DFT results

Crystal & Symmetry & Functional & Result \\
\hline
InRuSbO₆ & P4₂nm, tetragonal & DFT-r2SCAN & mean In Bader volume 11.2 Å^3; mean Ru Bader volume 10.9 Å^3; mean Sb Bader volume 9.4 Å^3; mean O Bader volume 12.3 Å^3 \\
ScCo₂RhC & P4/mmm, tetragonal & DFT-r2SCAN & reflectance at a wavelength of 450 nm 51 %; reflectance at a wavelength of 550 nm 51 %; reflectance at a wavelength of 633 nm 50 %; reflectance at a wavelength of 650 nm 51 % \\
K₅Ti₂F₁₂ & P1, triclinic & r2SCAN+U & mean Bader charge on potassium atoms 0.91 e; mean Bader charge on titanium atoms 2.39 e; mean Bader charge on fluorine atoms -0.78 e \\
BiGaO₃ & Pmc2₁, orthorhombic & r2SCAN + spin-orbit coupling & SOC-induced valence-band spin splitting 26 meV; coefficient α of the SOC-induced valence-band spin splitting 0.28 eV Å; spin-orbit-induced spin splitting in the conduction band 0.00 meV \\
AgPd₃S₄ & P4₂/m, tetragonal & DFT-r2SCAN & reflectance at a wavelength of 450 nm 43 %; reflectance at a wavelength of 550 nm 41 %; reflectance at a wavelength of 633 nm 41 %; reflectance at a wavelength of 650 nm 40 % \\
V₆MnAl & Pm3̄, cubic & DFT-r2SCAN & mean V Bader volume 12.6 Å^3; mean Mn Bader volume 16.1 Å^3; mean Al Bader volume 14.5 Å^3 \\
Li₄PdSn & Cmcm, orthorhombic & DFT-HSE06 & calculated bandgap energy 0.0 eV \\
TbFe₂Ge₂ & I4/mmm, tetragonal & DFT-r2SCAN & ħω_p 3.89 eV; Fermi-surface rms average of vF 5.61 ×10⁵ m/s; ρ·λ 20.1 ×10⁻¹⁶ Ω m²; ħω_p,min 3.70 eV; largest principal plasma frequency 4.25 eV; figure of merit ρλ along the optimal transport axis 19.4 ×10⁻¹⁶ Ω m² \\